Simulation summary

According to r2SCAN, the (110) surface of CaCl2-type PtO$_{2}$ (film thickness 12.7 Å) has a mean nearest-neighbour distance of 1.996 Å, a film thickness measured between the outermost atomic centers of 12.13 Å and a minimum distance between any two atoms of 1.984 Å.
According to r2SCAN, the (11-20) surface of rhombohedral Sn$_{2}$AgSb (R-3m) (film thickness 4.2 Å) has a mean nearest-neighbour distance of 2.830 Å, a film thickness measured between the outermost atomic centers of 3.152 Å and a minimum distance between any two atoms of 2.806 Å.